Simulation summary

transition-state theory on RPBE with PBEsol's prefactor run on single Ni adatom at a close-packed step of Ta(110) (remark: the same calculation in r2SCAN+rVV10 missed its lab check on barriers; the prefactor is assumed, and may be tenfold off) finished: Γex per path for step descent at 25 °C = 0.00092 s⁻¹, Γex per path for step descent at 100 °C = 1.1 s⁻¹, Γex per path for step descent at 250 °C = 3400 s⁻¹, Γex per path for step descent at 400 °C = 300000 s⁻¹
transition-state theory on PBEsol with r2SCAN+rVV10's prefactor run on a single Ir adatom at a close-packed step of Pt(100) (remark: the same calculation in r2SCAN+rVV10 missed its lab check on barriers; the adatom is metastable, as it's lower once it enters or rearranges the surface; functionals disagree on its spin; the prefactor is assumed, and may be tenfold off) finished: Γex per path for step descent at 25 °C = 270 s⁻¹, Γex per path for step descent at 100 °C = 27000 s⁻¹, Γex per path for step descent at 250 °C = 5.1e+06 s⁻¹, Γex per path for step descent at 400 °C = 9.3e+07 s⁻¹
transition-state theory on PBEsol with r2SCAN+rVV10's prefactor run on a single Al adatom at an A step (with a square microfacet), with Ag in every second site of its edge, of Al(111) (remark: the same calculation in r2SCAN+rVV10 missed its lab check on barriers; the adatom is metastable, as it's lower once it enters or rearranges the surface; the added element's arrangement is assumed; the prefactor is assumed, and may be tenfold off) finished: Γex per path for step descent at 25 °C = 8.1e+07 s⁻¹, Γex per path for step descent at 100 °C = 6.6e+08 s⁻¹, Γex per path for step descent at 250 °C = 7.3e+09 s⁻¹, Γex per path for step descent at 400 °C = 2.8e+10 s⁻¹
transition-state theory on PBEsol run on a single Ir adatom at a B step (with a triangular microfacet) of Hf(0001) (remark: the same calculation in r2SCAN+rVV10 missed its lab check on barriers; the adatom is metastable, as it's lower once it enters or rearranges the surface; the prefactor is assumed, and may be tenfold off) finished: Γex per path for step descent at 25 °C = 2600 s⁻¹, Γex per path for step descent at 100 °C = 170000 s⁻¹, Γex per path for step descent at 250 °C = 1.9e+07 s⁻¹, Γex per path for step descent at 400 °C = 2.6e+08 s⁻¹
transition-state theory on RPBE with PBEsol's prefactor run on single W adatom at a close-packed step of V(110) (remark: the same calculation in r2SCAN+rVV10 missed its lab check on barriers; the adatom is metastable, as it's lower once it enters or rearranges the surface; the prefactor is assumed, and may be tenfold off; only a scale, as the barrier is under 3 kT) finished: Γex per path for step descent at 25 °C = 1.3e+11 s⁻¹, Γex per path for step descent at 100 °C = 2.2e+11 s⁻¹, Γex per path for step descent at 250 °C = 3.9e+11 s⁻¹, Γex per path for step descent at 400 °C = 5.3e+11 s⁻¹
transition-state theory on RPBE with PBEsol's prefactor run on a single Au adatom at a B step (with a triangular microfacet) of Pd(111) (remark: the same calculation in r2SCAN+rVV10 missed its lab check on barriers; the slab's magnetism may be an artefact; the prefactor is assumed, and may be tenfold off) finished: Γex per path for step descent at 25 °C = 220000 s⁻¹, Γex per path for step descent at 100 °C = 5e+06 s⁻¹, Γex per path for step descent at 250 °C = 1.8e+08 s⁻¹, Γex per path for step descent at 400 °C = 1.3e+09 s⁻¹
transition-state theory on RPBE with PBEsol's prefactor run on single gold adatom at an A-type step, with its square microfacet, on Rh(111) (remark: the same calculation in r2SCAN+rVV10 missed its lab check on barriers; the prefactor is assumed, and may be tenfold off) finished: Γex per path for step descent at 25 °C = 0.014 s⁻¹, Γex per path for step descent at 100 °C = 8.7 s⁻¹, Γex per path for step descent at 250 °C = 13000 s⁻¹, Γex per path for step descent at 400 °C = 790000 s⁻¹
transition-state theory on RPBE with r2SCAN+rVV10's prefactor run on a single Hf adatom at a B step (with a triangular microfacet) of Ag(111) (remark: the same calculation in r2SCAN+rVV10 missed its lab check on barriers; the adatom is metastable, as it's lower once it enters or rearranges the surface; the prefactor is assumed, and may be tenfold off; only a scale, as the barrier is under 3 kT) finished: Γex per path for step descent at 25 °C = 2.8e+11 s⁻¹, Γex per path for step descent at 100 °C = 3.9e+11 s⁻¹, Γex per path for step descent at 250 °C = 5.6e+11 s⁻¹, Γex per path for step descent at 400 °C = 6.9e+11 s⁻¹
transition-state theory on PBEsol with r2SCAN+rVV10's prefactor run on single Hf adatom at a close-packed step of Ir(100) (remark: the same calculation in r2SCAN+rVV10 missed its lab check on barriers; the prefactor is assumed, and may be tenfold off) finished: Γex per path for step descent at 25 °C = 2e-16 s⁻¹, Γex per path for step descent at 100 °C = 8.6e-11 s⁻¹, Γex per path for step descent at 250 °C = 0.00022 s⁻¹, Γex per path for step descent at 400 °C = 0.81 s⁻¹
transition-state theory on RPBE with r2SCAN+rVV10's prefactor run on single tantalum adatom at an A-type step, with its square microfacet, on Os(0001) (remark: the same calculation in r2SCAN+rVV10 missed its lab check on barriers; the prefactor is assumed, and may be tenfold off) finished: Γex per path for step descent at 25 °C = 0.0088 s⁻¹, Γex per path for step descent at 100 °C = 7.0 s⁻¹, Γex per path for step descent at 250 °C = 14000 s⁻¹, Γex per path for step descent at 400 °C = 950000 s⁻¹
transition-state theory on RPBE with PBEsol's prefactor run on individual Pt adatom at the Ti(0001) B-step with triangular microfacets (remark: the same calculation in r2SCAN+rVV10 missed its lab check on barriers; the prefactor is assumed, and may be tenfold off) finished: Γex per path for step descent at 25 °C = 32000 s⁻¹, Γex per path for step descent at 100 °C = 1.2e+06 s⁻¹, Γex per path for step descent at 250 °C = 7.3e+07 s⁻¹, Γex per path for step descent at 400 °C = 7.2e+08 s⁻¹
transition-state theory on r2SCAN+rVV10 with RPBE's prefactor run on a single Mg adatom at an A step (with a square microfacet) of Ni(111) (remark: this method missed its lab check on barriers; the prefactor is assumed, and may be tenfold off) finished: Γex per path for step descent at 25 °C = 0.00059 s⁻¹, Γex per path for step descent at 100 °C = 0.78 s⁻¹, Γex per path for step descent at 250 °C = 2800 s⁻¹, Γex per path for step descent at 400 °C = 270000 s⁻¹
transition-state theory on r2SCAN+rVV10 with PBEsol's prefactor run on individual Sb adatom at the Ru(0001) B-step with triangular microfacets (remark: this method missed its lab check on barriers; the program warned about an electronic state; the slab's magnetism may be an artefact; the prefactor is assumed, and may be tenfold off) finished: Γex per path for step descent at 25 °C = 0.014 s⁻¹, Γex per path for step descent at 100 °C = 9.7 s⁻¹, Γex per path for step descent at 250 °C = 17000 s⁻¹, Γex per path for step descent at 400 °C = 1e+06 s⁻¹